Calculated properties

According to DFT (r2SCAN), NbWRu2O8 (space group P2/m) (remark: doubtful: it includes the strain energy of another functional's geometry) has a formation energy of -1.87 eV per atom.
At the vdW-DF-cx level, ZnZrO2Br2 (space group P4mm) (remark: doubtful: it includes the strain energy of another functional's geometry) shows a formation energy of -2.26 eV per atom.
According to DFT (PBEsol), TaVS5 (space group P2/m) has a formation energy of -0.64 eV per atom.
At the revPBE level, TaNbGe4 (space group P2) (remark: doubtful: it includes the strain energy of another functional's geometry) shows a formation energy of -0.18 eV per atom.
According to PET-OMAD-S (machine-learned potential), In2BPSb2 (space group P3m1) has a formation energy of 0.22 eV per atom.
According to DFT (PBEsol), Fe3WSb4 (space group P2/m) has a formation energy of 0.13 eV per atom.
According to PBE+U, Gd6Ir7Al16 (space group Fm-3m) has a formation energy of -0.82 eV per atom.
According to r2SCAN+D3(BJ)-ATM, Ta2W2S5Te3 (space group Cm) (remark: doubtful: it includes the strain energy of another functional's geometry) has a formation energy of -0.74 eV per atom.
At the DFT (PBE) level, CaMg7Sn4 (space group P-43m) shows a formation energy of -0.24 eV per atom.
At the DFT (PBEsol) level, InGaNSb (space group R3m) shows a formation energy of 0.10 eV per atom.
At the DFT (PBE) level, WTiO4 (space group Cmmm) shows a formation energy of -2.42 eV per atom.
At the PW91 level, Zn3P2 (space group Pn-3m) shows a formation energy of 0.04 eV per atom. Experiment gives Zn3P2 (tetragonal, P42/nmc) a formation enthalpy of -159 kJ/mol (298 K).
According to PET-OMAD-S+D3(BJ) (machine-learned potential), HfAsI (space group P3m1) has a formation energy of -0.85 eV per atom.
At the MACE-MPA-0+D3(BJ) (machine-learned potential) level, PbTiO2S (space group P4/mmm) shows a formation energy of -1.90 eV per atom.
According to AM05, TiMoN2 (space group P63/mmc) (remark: doubtful: it includes the strain energy of another functional's geometry) has a formation energy of -1.06 eV per atom.
At the vdW-DF-cx level, GaB5N3As3 (space group Cm) (remark: doubtful: it includes the strain energy of another functional's geometry) shows a formation energy of -0.20 eV per atom.
According to MACE-MPA-0 (machine-learned potential), RuPdGe2 (space group P21) has a formation energy of -0.34 eV per atom.
At the DFT (r2SCAN) level, CsCl-type SrCd shows a formation energy of -0.35 eV per atom.
According to optB88-vdW, Ta5WC6 (space group C2/m) has a formation energy of -0.59 eV per atom.
According to MACE-MPA-0 (machine-learned potential), SiGe5C2 (space group P3m1) (remark: doubtful: it includes the strain energy of another functional's geometry) has a formation energy of 0.96 eV per atom.
At the DFT (LDA) level, SnMoSe4 (space group P2/m) (remark: doubtful: it includes the strain energy of another functional's geometry) shows a formation energy of -0.32 eV per atom.
At the DFT (PBE) level, NbMoCSi (space group Pmm2) shows a formation energy of -0.09 eV per atom.
At the DFT (LDA) level, GeAs2CSe5 (space group P3m1) (remark: doubtful: it includes the strain energy of another functional's geometry) shows a formation energy of 0.41 eV per atom.
According to PBE+U, EuCo3Si2 (space group Imma) has a formation energy of -0.47 eV per atom.
At the DFT (PBE) level, InAlTe3 (space group P63/mmc) shows a formation energy of -0.19 eV per atom.
According to TPSS, CaCu2P2 (space group I4/mmm) (remark: doubtful: it includes the strain energy of another functional's geometry) has a formation energy of -0.54 eV per atom.
According to revPBE, SiGe (space group P-3m1) has a formation energy of 0.04 eV per atom.
According to DFT (PBE), La2PbHfO6 (space group R-3) has a formation energy of -2.88 eV per atom.
According to PET-OMat-S (machine-learned potential), GaB3N2As2 (space group R3m) has a formation energy of -0.09 eV per atom.
According to SCAN, Rb2N2O3S3 (space group Pm) (remark: doubtful: it includes the strain energy of another functional's geometry) has a formation energy of -0.52 eV per atom.
At the DFT (r2SCAN) level, alpha-AlAsO4 shows a formation energy of -2.21 eV per atom. In experiments on it, the formation enthalpy is -1431.1 kJ/mol (298.15 K).
At the DFT (LDA) level, 1T-VTe2 (space group P-3m1) shows a formation energy of -0.32 eV per atom.